First-principles data

K4AuICl2 (P2/m) by r²SCAN+rVV10 shifted to the HSE06 gap -> long-wavelength refractive index 1.79, ε_∞ 3.19, index of refraction at 589 nm 1.86, optical anisotropy Δn in the long-wavelength limit 0.021, birefringence at 589 nm 0.039, Abbe number 15
MgBiRbTe3 (P2_1/m, No. 11) by r²SCAN+rVV10 shifted to the HSE06 gap -> long-wavelength refractive index 2.88, ε_∞ 8.31, index of refraction at 589 nm 3.61, optical anisotropy Δn in the long-wavelength limit 0.353, birefringence at 589 nm 0.986, energy at which direct absorption first reaches 1 per micrometre 2.21 eV
Sn2CoF11 (Ibam, No. 72) by r²SCAN+U shifted to the HSE06 gap -> long-wavelength refractive index 1.55, ε_∞ 2.41, index of refraction at 589 nm 1.58, optical anisotropy Δn in the long-wavelength limit 0.062, birefringence at 589 nm 0.074, Abbe number 25
AcBaLiO3 (Cmcm, No. 63) by r²SCAN shifted to the HSE06 gap -> long-wavelength refractive index 1.90, ε_∞ 3.62, index of refraction at 589 nm 1.94, optical anisotropy Δn in the long-wavelength limit 0.051, birefringence at 589 nm 0.054, Abbe number 36
BCl3 (boron(III) chloride) (P6_3/m, No. 176) by r²SCAN+rVV10 shifted to the HSE06 gap -> long-wavelength refractive index 1.66, ε_∞ 2.77, index of refraction at 589 nm 1.68, optical anisotropy Δn in the long-wavelength limit 0.185, birefringence at 589 nm 0.198, Abbe number 46
SnPbNa2F6 (R3, No. 146) by r²SCAN shifted to the HSE06 gap -> long-wavelength refractive index 1.67, ε_∞ 2.78, index of refraction at 589 nm 1.70, optical anisotropy Δn in the long-wavelength limit 0.003, birefringence at 589 nm 0.006, Abbe number 28
V4O5F7 (P1, No. 1) by r²SCAN+U shifted to the HSE06 gap -> long-wavelength refractive index 1.91, ε_∞ 3.66, index of refraction at 589 nm 1.99, optical anisotropy Δn in the long-wavelength limit 0.490, birefringence at 589 nm 0.543, Abbe number 14
Ba3PdSn2O9 (P-3m1) by r²SCAN shifted to the HSE06 gap -> long-wavelength refractive index 2.40, ε_∞ 5.76, index of refraction at 589 nm 2.71, optical anisotropy Δn in the long-wavelength limit 0.014, birefringence at 589 nm 0.023, energy at which direct absorption first reaches 1 per micrometre 1.90 eV
Cs3TmAc2Se6 (C2/m) by r²SCAN+rVV10 shifted to the HSE06 gap -> long-wavelength refractive index 2.20, ε_∞ 4.82, index of refraction at 589 nm 2.32, optical anisotropy Δn in the long-wavelength limit 0.069, birefringence at 589 nm 0.093, Abbe number 12
BF3 (P21/c) by r²SCAN+rVV10 shifted to the HSE06 gap -> long-wavelength refractive index 1.32, ε_∞ 1.74, index of refraction at 589 nm 1.32, optical anisotropy Δn in the long-wavelength limit 0.028, birefringence at 589 nm 0.028, Abbe number 140
FeSr2Ge2O7 (P2_12_12, No. 18) by r²SCAN+U shifted to the HSE06 gap -> long-wavelength refractive index 1.75, ε_∞ 3.08, index of refraction at 589 nm 1.79, optical anisotropy Δn in the long-wavelength limit 0.034, birefringence at 589 nm 0.030, energy at which direct absorption first reaches 1 per micrometre 3.87 eV
Cu2FrCl6 (C2/m, No. 12) by r²SCAN+rVV10 shifted to the HSE06 gap -> long-wavelength refractive index 2.91, ε_∞ 8.46, index of refraction at 589 nm 1.99, optical anisotropy Δn in the long-wavelength limit 2.064, birefringence at 589 nm 0.540, energy at which direct absorption first reaches 1 per micrometre 0.66 eV